- V₃NiIr₂ [C2/m]: SG4 (remark: doubtful: it includes the strain energy of another functional's geometry) E_mix (ref. VIr and VNi, both P4/mmm) -28.70 meV/atom